First-principles data

DFT-r2SCAN run on ordered LaZr0.5Ti0.5Si (P-4m2) finished: cell volume per atom = 23.9 Å³/atom
HSE03 run on HfTa2TiSi2 (Pmc21) finished: cell volume per atom = 16.4 Å³/atom